formula	space group	method	remark	result
NaPtAs	P21/c	r2SCAN meta-GGA	-	total magnetic moment per atom 0.00 μB per atom
CdZn(SCN)4	C2	r2SCAN meta-GGA	-	crystallographic density Dx 1.60 g/cm3; energy above the lowest-energy combination of other phases 317 meV atom⁻¹; atomization energy per atom 4.51 eV per atom
BaMgGa3	I-4m2	r2SCAN, for the best-conducting or the mean polarisation	above a zero of ε1 at 1.10 eV that is too damped to count	lowest plasmon energy ħω_p (highest-conductivity or averaged polarization) 11.69 eV
orthorhombic CaBN	Cmcm	r2SCAN meta-GGA	-	crystallographic density Dx 2.86 g/cm3; atomization energy per atom 5.39 eV per atom; density of states at the Fermi level 0.196 per eV per atom
orthorhombic InBr2 (indium dibromide)	Pnna	r2SCAN+rVV10	-	total magnetic moment per atom 0.00 μB per atom
tetragonal Sr2CdCl4F2	P-4m2	r2SCAN+D3	-	crystallographic density Dx 3.87 g/cm3; energy above the lowest-energy combination of other phases 59 meV atom⁻¹
NiAs-type PtSb	P63/mmc	r2SCAN+rVV10	-	flat-surface solar absorptance 29 %; −ε1/ε2 at 633 nm 0.79; R(633 nm) 70 %; luminous transmittance in daylight (10 nm film) 24 %; reflectivity difference ΔR between polarisations at λ = 633 nm 12 points; mean interband contribution to Im ε between 800 and 2500 nm 41.9
orthorhombic tantalum cobalt silicide TaCoSi	Pnma	r2SCAN+rVV10, from the optical spectrum	-	conduction-electron plasma energy 1.53 eV
trigonal nickel hafnium sulfide NiHfS2	P3m1	r2SCAN+rVV10	-	cell volume per atom 16.5 Å3/atom
cubic Pd-Au-Zn compound PdAu3Zn4	Im-3m	r2SCAN, from the optical spectrum	-	conduction-electron plasma energy 8.12 eV
rhombohedral NaIn(CO3)2	R-3	HSE06 hybrid DFT	-	total magnetic moment per atom 0.00 μB per atom
orthorhombic CsTlTeS2	Cmc21	r2SCAN+rVV10	-	computed Eg^dir 1.09 eV